DFT results

Formula & Space group & Case & Theory & Remark & Surface formation energy [J m-2] \\
\hline
TmRuZn & #62 & (112) facet & r2SCAN meta-GGA & - & 1.4 \\
InNb3O9 & #4 & (010) facet & r2SCAN meta-GGA & may be polar & 1.0 \\